First-principles data

ordered Cd<sub>0.75</sub>Zn<sub>0.25</sub>S (P-43m) was studied in r²SCAN, where its ΔH<sub>f</sub> equals -0.8 eV atom⁻¹.
Hf15AuGe16 (Cm) (no spin) was studied in r²SCAN, where its ΔH<sub>f</sub> equals -0.6 eV atom⁻¹.